Zn6CuRuSr2 (C2/m, no. 12) by DFT (PBEsol) → energy of formation -0.11 eV/atom
Co9Ir2Ru (P-6m2, no. 187) by DFT-LDA (remark: doubtful: it includes the strain energy of another functional's geometry) → energy of formation 0.10 eV/atom